Computed values

compound	symmetry	case	method	remark	result	measured
4H-SiC	P6_3mc	Ir at the Si position, 2b site, CN = 4 (C), d_avg = 1.89 Å	r²SCAN with HSE06 band edges	spin-orbit coupling matters here, and is left out; less sure for a partly filled d or f shell; the host's gap may be too narrow	(+/0) donor level above the valence band 1.92 eV; (+/0) donor level below the conduction band 1.22 eV; (0/-) acceptor level above the valence band 2.45 eV; (0/-) acceptor level below the conduction band 0.69 eV	-
HfZrO4	P-1	interstitial As atom, alloy with an ordered atomic arrangement	r²SCAN with HSE06 band edges	a lower state may be missing; the host's gap may be too narrow	(3+/+) transition level above the valence band 2.83 eV; (3+/+) transition level below the conduction band 2.54 eV; (+/-) transition level above the valence band 4.04 eV; (+/-) transition level below the conduction band 1.34 eV; (-/3-) transition level above the valence band 4.32 eV; (-/3-) transition level below the conduction band 1.05 eV	-
cubic diamond (C)	-	interstitial Al atom	r²SCAN with HSE06 band edges	a lower state may be missing; the host's gap may be too narrow	(+/0) donor level above the valence band 2.15 eV; (+/0) donor level below the conduction band 3.15 eV	-
rhombohedral AlF3	-	Cl at the F position	DFT-HSE06	the carriers may be the host's own; a charge may not be stable; the host's gap may be too narrow	(2+/+) double donor level above the valence band 1.07 eV; (2+/+) double donor level below the conduction band 9.46 eV	-
GeSi3	P-4m2	interstitial Zn, an ordered alloy	r²SCAN with HSE06 band edges	a charge may not be stable; a lower state may be missing; this method missed its lab check	(2+/+) double donor level above the valence band 0.16 eV; (2+/+) double donor level below the conduction band 0.76 eV	-
N vacancy filled by O2 in a freestanding h-BN monolayer	-	-	DFT-HSE06	such values missed their lab check	(+/0) donor level above the valence band 0.38 eV; CTL (+1/0) w.r.t. vacuum -6.19 eV; (0/-) acceptor level above the valence band 2.37 eV; CTL (0/-1) w.r.t. vacuum -4.20 eV	-
Si2CN4	Aea2	interstitial O atom	DD-RSH-CAM	a lower state may be missing; this method missed its lab check	(0/2-) transition level above the valence band 3.95 eV; (0/2-) transition level below the conduction band 3.52 eV	-
InAl7N8	Cm	interstitial Si atom, alloy with an ordered atomic arrangement	DFT-HSE06	a lower state may be missing; not converged with the cell's size; the host's gap may be too narrow; this method missed its lab check	(2+/0) transition level above the valence band 3.37 eV; (2+/0) transition level below the conduction band 1.18 eV; (0/-) acceptor level above the valence band 3.49 eV; (0/-) acceptor level below the conduction band 1.06 eV; (-/2-) double acceptor level above the valence band 4.20 eV; (-/2-) double acceptor level below the conduction band 0.35 eV	-
interstitial Mo inside the layer in free-standing monolayer 2H-MoSe2	-	-	DFT-HSE06	the defect holds the carrier little better than the perfect sheet does; the same atoms are lower as another defect; such values missed their lab check	(-/2-) double acceptor level above the valence band 2.29 eV; (-/2-) double acceptor level below the conduction band -0.32 eV; CTL (-1/-2) w.r.t. vacuum -3.43 eV	-
Cr adatom on a freestanding 2H-MoTe2 monolayer	-	-	rev-vdW-DF2	the same atoms are lower as another defect; such values missed their lab check	(+/0) donor level above the valence band 0.55 eV; (+/0) donor level below the conduction band 0.56 eV; CTL (+1/0) w.r.t. vacuum -4.53 eV	-
monoclinic HfO2	-	Co at the Hf position, net magnetization 4 μB (q = -1), 3 μB (q = -2)	HISS	this method missed its lab check	(-/2-) double acceptor level above the valence band 2.42 eV; (-/2-) double acceptor level below the conduction band 4.15 eV	-
diamond cubic Si	Fd-3m	Te on Si's site, in its lowest form at each charge	DFT-HSE06	-	(+/0) donor level above the valence band 1.01 eV; dε(+1/0)/dP, referenced to the VBM -11 meV/GPa; shift per unit pressure of the (+1/0) trap depth measured from the conduction band edge, E_C − E_T -6 meV/GPa	Si (Fd-3m): defect level below the conduction band 202 meV (for Te, donor, thermal ionisation energy)
2H-AlN	-	N-on-Al antisite defect, most favourable atomic arrangement for each defect charge	DFT-HSE06	not checked against measurements	(2+/+) double donor level above the valence band 1.30 eV; dε(+2/+1)/dP, referenced to the VBM 28 meV/GPa; shift per unit pressure of the (+2/+1) trap depth measured from the conduction band edge, E_C − E_T 15 meV/GPa	-
adsorbed O adatom on a free-standing single puckered layer of GeSe	-	-	DFT-HSE06	the same atoms are lower as another defect; one charge is never the lowest in HSE06 (negative U); such values missed their lab check	(0/-) acceptor level above the valence band 1.45 eV; (0/-) acceptor level below the conduction band 0.46 eV; CTL (0/-1) w.r.t. vacuum -3.66 eV	-
interstitial O in amorphous In-Ga-Zn oxide (In:Ga:Zn = 1:1:4)	-	at a site where it rests at charge 0 as a peroxide ion, with O bonded to Zn at 2.09 Å, Zn at 2.48 Å, In at 2.58 Å, and O bonded to Zn at 2.07 Å, In at 2.20 Å, In at 2.23 Å	DFT-r2SCAN	a learned potential made the glass; not checked against measurements, and a related check on crystals missed; one site in one model	(0/2-) transition level above the valence band 0.48 eV	-
Ti_Hf in free-standing monolayer 1T-HfS2	-	-	DFT-HSE06	the defect holds the carrier little better than the perfect sheet does; such values missed their lab check	(2+/0) transition level above the valence band -0.13 eV; (2+/0) transition level below the conduction band 2.32 eV; CTL (+2/0) w.r.t. vacuum -7.19 eV	-
Bi_ad on free-standing ML InSe	-	-	r²SCAN+rVV10 + spin-orbit coupling	the same atoms are lower as another defect; such values missed their lab check	(0/-) acceptor level above the valence band 2.52 eV; (0/-) acceptor level below the conduction band -0.47 eV; CTL (0/-1) w.r.t. vacuum -3.72 eV	-
substitutional F on one S site with an adjacent S vacancy on the opposite side of free-standing monolayer 2H-MoS2	-	-	r²SCAN+rVV10	such values missed their lab check	(+/0) donor level above the valence band 0.61 eV; (+/0) donor level below the conduction band 1.16 eV; CTL (+1/0) w.r.t. vacuum -5.55 eV; (0/-) acceptor level above the valence band 1.67 eV; (0/-) acceptor level below the conduction band 0.09 eV; CTL (0/-1) w.r.t. vacuum -4.49 eV	-
same-plane sulfur divacancy in freestanding single-layer SnS with the puckered structure	-	-	DFT-HSE06	the same atoms are lower as another defect; a charge is only barely stable; such values missed their lab check	(0/-) acceptor level above the valence band 1.68 eV; (0/-) acceptor level below the conduction band 0.56 eV; CTL (0/-1) w.r.t. vacuum -3.54 eV	-
C on Se's site in free-standing monolayer GaSe	-	-	r²SCAN+rVV10	such values missed their lab check	(0/-) acceptor level above the valence band 1.19 eV; (0/-) acceptor level below the conduction band 1.40 eV; CTL (0/-1) w.r.t. vacuum -4.89 eV; (-/2-) double acceptor level above the valence band 3.05 eV; (-/2-) double acceptor level below the conduction band -0.46 eV; CTL (-1/-2) w.r.t. vacuum -3.03 eV	-
Hf_W in free-standing monolayer 2H-WS2	-	-	dielectric-dependent range-separated hybrid r²SCAN	depends on the cell's size; such values missed their lab check	(+/0) donor level above the valence band 0.23 eV; (+/0) donor level below the conduction band 2.70 eV; CTL (+1/0) w.r.t. vacuum -6.20 eV	-
extra In atom in ordinary-density amorphous SiO2 built by bond switching	-	lowest-energy site per supercell, averaged over supercells	r²SCAN+rVV10 on r²SCAN geometries	not checked against measurements; the glass is a bond-switching model	(+/0) donor level above the valence band 4.90 eV	-
Ti on W's site in free-standing monolayer 2H-WSe2	-	-	dielectric-dependent range-separated hybrid r²SCAN	such values missed their lab check	(+/0) donor level above the valence band 0.20 eV; (+/0) donor level below the conduction band 2.38 eV; CTL (+1/0) w.r.t. vacuum -5.57 eV; (0/-) acceptor level above the valence band 1.04 eV; (0/-) acceptor level below the conduction band 1.54 eV; CTL (0/-1) w.r.t. vacuum -4.73 eV	-
α-quartz SiO2	P3_221	interstitial K atom, most favourable atomic arrangement for each defect charge	DFT-r2SCAN	a doubtful state; not checked against measurements	(+/-) transition level above the valence band 5.71 eV	-